Computed values

Formula; Space group; Functional; Result
AgMnTiS4; Imma, no. 74; DFT (r2SCAN); "J_s 0.34 T; spin polarisation at the Fermi level 100 %"
C24H32N6NiO12; P-1; r²SCAN+rVV10; J_s 0.036 T